First-principles data

Within HSE, Zn$_4$Se$_2$STe (space group Pm, no. 6) is found to have a conduction-band effective mass of 0.16 mₑ.
CaSnSi2O7 (space group C2) was studied in r²SCAN, where its conduction-band effective mass equals 0.46 mₑ.
NbScS$_4$ (space group P2/c, no. 13) was studied in AM05 (remark: doubtful: the gap is so narrow that the bands may be inverted), where its conduction-band effective mass equals 0.25 mₑ.
Mg$_2$Rb$_2$H$_4$ClF (space group I4/mmm, no. 139) was studied in vdW-DF2, where its conduction-band effective mass equals 0.40 mₑ.